Simulation summary

monoclinic ordered In0.2Ga0.2Al0.6N (#8), Ge dopant on an Al site (site 2 of 3), 1 in 9
functional: PET-MAD-S 1.6 (machine-learned potential)
substitution energy: 2.48 eV

L21 MgNi2Sb, Mn dopant on a Ni site, 1 in 16
functional: HSE06 hybrid DFT
substitution energy: 0.78 eV

V11Ru (C2/m), Hf substituting for V (site 3 of 5), 1 in 22
functional: DFT-LDA
remark: doubtful: it includes the strain energy of another functional's geometry
substitution energy: 0.89 eV

monoclinic ordered ScP0.25As0.25Sb0.5 (#10), Se dopant on an As site, 1 in 4
functional: DFT (PBEsol)
substitution energy: -0.88 eV

tetragonal Al2 Mg1 Se4 (#121), Sb dopant on a Se site, 1 in 20
functional: r2SCAN+D4
remark: doubtful: it includes the strain energy of another functional's geometry
substitution energy: 2.59 eV

tetragonal Mg2 Rh3 W1 (#123), Ru dopant on a Rh site (next to 8 Mg and 4 Rh), 1 in 12
functional: r2SCAN meta-GGA
substitution energy: 1.51 eV

cubic V1 Zn7 (#225), Cr dopant on a vanadium site, 1 in 4
functional: HSE06 hybrid DFT
remark: doubtful: it includes the strain energy of another functional's geometry
substitution energy: 0.24 eV

wurtzite MgSe, Na dopant on a Mg site, 1 in 18
functional: r2SCAN meta-GGA
substitution energy: 2.46 eV

RbBr4 (P1), I substituting for Br (site 1 of 8), 1 in 24
functional: r2SCAN+SOC
substitution energy: 0.21 eV

ferroelectric LiTaO3 (#161), Ga dopant on a Li site, 1 in 8
functional: DFT (PBEsol)
substitution energy: 4.33 eV

monoclinic Hf2 In1 Te4 (#10), Ta dopant on a Hf site (site 1 of 2), 1 in 8
functional: vdW-DF3-opt2
remark: doubtful: it includes the strain energy of another functional's geometry
substitution energy: 1.82 eV

ilmenite CdSnO3 (R-3), Ir substituting for Cd, 1 in 8
functional: HSE06 hybrid DFT
remark: doubtful: it includes the strain energy of another functional's geometry
substitution energy: 3.75 eV